Compound & Case & Method & Remark & Result \\
\hline
bare CoSi2(111), ending in a Si-Co-Si trilayer & ordered monolayer of the carboxylic acid C5H10O2 (R-COOH → RCOO* + ½ H2, R = butyl), 5.47 molecules per nm², 2 per cell & r2SCAN+rVV10 on rev-vdW-DF2 geometries & not checked against measurements; includes a rearrangement of the surface & reaction energy per molecule (from the uncoated surface and the gas, negative if favourable) -1.29 eV \\
clean nickel (111) surface & ordered monolayer of the phosphonic acid C12H11O3P (R-PO(OH)2 → RPO3H* + ½ H2, R = biphenyl-4-yl), Γ = 3.85 molecules nm⁻², 2/cell & r2SCAN+rVV10 on rev-vdW-DF2 geometries & not checked against measurements & reaction energy per molecule (from the uncoated surface and the gas, negative if favourable) -2.63 eV; work function of the uncoated surface 5.01 eV \\
clean (001) surface of monoclinic HfO$_2$ & ordered monolayer of the carboxylic acid C13H10O2 (R-COOH → RCOO* + H*, R = biphenyl-4-yl, H* on a surface anion), Γ = 3.79 molecules nm⁻², 2/cell & optB88-vdW on rev-vdW-DF2 geometries & not checked against measurements; the surface may rebuild to a lower form; includes a rearrangement of the surface & reaction energy per molecule (from the uncoated surface and the gas, negative if favourable) -3.38 eV \\
clean copper (110) surface & ordered monolayer of the amine C8H19N (R-NH2 → RNH2*, R = octyl), Γ = 4.46 molecules nm⁻², 2/cell & BEEF-vdW on rev-vdW-DF2 geometries & not checked against measurements; a thicker slab binds a little more weakly & reaction energy per molecule (from the uncoated surface and the gas, negative if favourable) -0.93 eV \\
bare WC(0001), ending in W & ordered monolayer of the phosphonic acid C6H7O3P (R-PO(OH)2 → RPO3H* + ½ H2, R = phenyl), Γ = 4.55 molecules nm⁻², 2/cell & optB88-vdW on rev-vdW-DF2 geometries & not checked against measurements & reaction energy per molecule (from the uncoated surface and the gas, negative if favourable) -3.59 eV \\
unmodified GaN (10$\bar{1}$0) surface & ordered monolayer of the amine C8H19N (R-NH2 → RNH2*, R = octyl), Γ = 3.04 molecules nm⁻², 1/cell & BEEF-vdW on rev-vdW-DF2 geometries & not checked against measurements; protons moved, so the layer isn't quite the equation's product & reaction energy per molecule (from the uncoated surface and the gas, negative if favourable) -2.31 eV \\
clean platinum (111) surface & ordered monolayer of the carboxylic acid C5H10O2 (R-COOH → RCOO* + ½ H2, R = butyl), Γ = 3.75 molecules nm⁻², 1/cell & BEEF-vdW on rev-vdW-DF2 geometries & not checked against measurements & reaction energy per molecule (from the uncoated surface and the gas, negative if favourable) -0.08 eV; work function of the uncoated surface 5.92 eV \\
clean tantalum (110) surface & ordered monolayer of the thiol C11H25NS (R-SH → RS* + ½ H2, R = 11-aminoundecyl), Γ = 3.72 molecules nm⁻², 2/cell & r2SCAN+rVV10 on rev-vdW-DF2 geometries & not checked against measurements & reaction energy per molecule (from the uncoated surface and the gas, negative if favourable) -4.09 eV; work function of the uncoated surface 5.01 eV \\
unmodified RuAl (110) surface & ordered monolayer of the carboxylic acid C3H6O2 (R-COOH → RCOO* + ½ H2, R = ethyl), Γ = 5.32 molecules nm⁻², 2/cell & r2SCAN+rVV10 on rev-vdW-DF2 geometries & not checked against measurements; r2SCAN+rVV10's magnetism here may be an artefact & reaction energy per molecule (from the uncoated surface and the gas, negative if favourable) -1.54 eV; work function of the uncoated surface 4.81 eV \\
unmodified MgO (100) surface & ordered monolayer of the phosphonic acid C8H19O3P (R-PO(OH)2 → RPO3H* + H*, R = octyl, H* on a surface anion), Γ = 4.55 molecules nm⁻², 2/cell & BEEF-vdW on rev-vdW-DF2 geometries & not checked against measurements; protons moved, so the layer isn't quite the equation's product; the molecules pull a cation off the surface, and may etch it & reaction energy per molecule (from the uncoated surface and the gas, negative if favourable) -2.63 eV \\
clean gold (111) surface & ordered monolayer of the alcohol C18H38O (R-OH → RO* + ½ H2, R = octadecyl), Γ = 5.49 molecules nm⁻², 2/cell & optB88-vdW on rev-vdW-DF2 geometries & not checked against measurements; without the herringbone reconstruction & reaction energy per molecule (from the uncoated surface and the gas, negative if favourable) -1.29 eV \\
clean β-Ga$_2$O$_3$ (010) surface & ordered monolayer of the phosphonic acid C18H39O3P (R-PO(OH)2 → RPO3H* + H*, R = octadecyl, H* on a surface anion), Γ = 4.37 molecules nm⁻², 3/cell & optB88-vdW on rev-vdW-DF2 geometries & not checked against measurements; the uncoated surface has a lower, rebuilt form; protons moved, so the layer isn't quite the equation's product & reaction energy per molecule (from the uncoated surface and the gas, negative if favourable) -5.41 eV \\
unmodified TiN (100) surface & ordered monolayer of the phosphonic acid C7H9O3P (R-PO(OH)2 → RPO3H* + ½ H2, R = benzyl), Γ = 4.48 molecules nm⁻², 2/cell & rev-vdW-DF2 & not checked against measurements & reaction energy per molecule (from the uncoated surface and the gas, negative if favourable) -3.36 eV; reaction energy per area (from the uncoated surface and the gas, negative if favourable) -15.1 eV/nm²; work function of the uncoated surface 3.19 eV \\
bare monoclinic ZrO2(001) & ordered monolayer of the alcohol C8H18O (R-OH → RO* + H*, R = octyl, H* on a surface anion), 2.48 molecules per nm², 2 per cell & r2SCAN+rVV10 on rev-vdW-DF2 geometries & not checked against measurements; the surface may rebuild to a lower form & reaction energy per molecule (from the uncoated surface and the gas, negative if favourable) -2.76 eV \\
clean rhodium (111) surface & ordered monolayer of C6H6O (R-OH → RO* + ½ H2, R = phenyl), Γ = 4.6 molecules nm⁻², 2/cell & r2SCAN+rVV10 on rev-vdW-DF2 geometries & not checked against measurements & reaction energy per molecule (from the uncoated surface and the gas, negative if favourable) -0.75 eV; work function of the uncoated surface 5.25 eV \\
clean silver (111) surface & ordered monolayer of the phosphonic acid C18H39O3P (R-PO(OH)2 → RPO3* + H2, R = octadecyl), Γ = 3.97 molecules nm⁻², 2/cell & rev-vdW-DF2 & not checked against measurements & reaction energy per molecule (from the uncoated surface and the gas, negative if favourable) -1.10 eV; reaction energy per area (from the uncoated surface and the gas, negative if favourable) -4.4 eV/nm²; work function of the uncoated surface 4.80 eV \\
unmodified ZrN (100) surface & ordered monolayer of the amine C12H27N (R-NH2 → RNH2*, R = dodecyl), Γ = 4.77 molecules nm⁻², 1/cell & BEEF-vdW on rev-vdW-DF2 geometries & not checked against measurements & reaction energy per molecule (from the uncoated surface and the gas, negative if favourable) -1.48 eV; work function of the uncoated surface 2.72 eV \\
unpassivated (110) face of rutile-structured GeO$_2$ & ordered monolayer of the sulfonic acid C6H6O3S (R-SO3H → RSO3* + H*, R = phenyl, H* on a surface anion), Γ = 2.8 molecules nm⁻², 1/cell & r2SCAN+rVV10 on rev-vdW-DF2 geometries & not checked against measurements; sensitive to the slab's thickness & reaction energy per molecule (from the uncoated surface and the gas, negative if favourable) -3.00 eV \\
unpassivated (110) face of rutile-structured TiO$_2$ & ordered monolayer of the carboxylic acid C12H24O2 (R-COOH → RCOO* + H*, R = undecyl, H* on a surface anion), Γ = 2.61 molecules nm⁻², 1/cell & r2SCAN+rVV10 on rev-vdW-DF2 geometries & not checked against measurements; sensitive to the slab's thickness & reaction energy per molecule (from the uncoated surface and the gas, negative if favourable) -2.74 eV \\
bare tetragonal SrTiO3(001), TiO2-ended & ordered monolayer of the phosphonic acid C10H6F17O3P (R-PO(OH)2 → RPO3H* + H*, R = 1H,1H,2H,2H-perfluorodecyl, H* on a surface anion), 1.65 molecules per nm², 1 per cell & optB88-vdW on rev-vdW-DF2 geometries & not checked against measurements & reaction energy per molecule (from the uncoated surface and the gas, negative if favourable) -4.32 eV \\
hydroxylated α-quartz SiO$_2$(0001) (9.7 geminal silanols/nm²) & ordered monolayer of the aminosilane C11H19NSi (O-H* + R-SiMe2(NMe2) → O-SiMe2R* + HNMe2, R = benzyl), Γ = 3.25 molecules nm⁻², 2/cell & rev-vdW-DF2 & not checked against measurements & reaction energy per molecule (from the uncoated surface and the gas, negative if favourable) -0.41 eV; reaction energy per area (from the uncoated surface and the gas, negative if favourable) -1.3 eV/nm² \\
unpassivated (110) face of rutile-structured SnO$_2$ & ordered monolayer of the thiol C11H24OS (R-SH → RS* + H*, R = 11-hydroxyundecyl, H* on a surface anion), Γ = 4.66 molecules nm⁻², 2/cell & BEEF-vdW on rev-vdW-DF2 geometries & not checked against measurements; sensitive to the slab's thickness & reaction energy per molecule (from the uncoated surface and the gas, negative if favourable) -1.59 eV \\
unmodified TiC (100) surface & ordered monolayer of the carboxylic acid C7H6O2 (R-COOH → RCOO* + ½ H2, R = phenyl), Γ = 4.29 molecules nm⁻², 2/cell & optB88-vdW on rev-vdW-DF2 geometries & not checked against measurements & reaction energy per molecule (from the uncoated surface and the gas, negative if favourable) -1.65 eV \\
bare wurtzite ZnO(10-10) & ordered monolayer of the carboxylic acid C13H26O2 (R-COOH → RCOO* + H*, R = dodecyl, H* on a surface anion), 2.98 molecules per nm², 1 per cell & rev-vdW-DF2 & not checked against measurements & reaction energy per molecule (from the uncoated surface and the gas, negative if favourable) -3.20 eV; reaction energy per area (from the uncoated surface and the gas, negative if favourable) -9.5 eV/nm² \\